Simulation summary

Rh(hfac)(CO) adsorbed on Rh(211), hfac: hexafluoroacetylacetonate
functional: rev-vdW-DF2
Rh-O bond length within the adsorbate: 2.12 Å
longest C-F bond length within the adsorbate: 1.36 Å